| compound | case | theory | remark | phonon-scattering resonance frequency f_res [THz] |
|---|---|---|---|---|
| zinc-blende SiC | substitutional Na on the Si site, charge q = 0, 2S = 3 | PBEsol (partly with r2SCAN force constants) + T-matrix | not checked against measurements; leaves out scattering by the defect's spin or reorientation; the change in the bonds probably reaches beyond the atoms calculated; from a small supercell, whose images affect the defect strongly | 5.2 |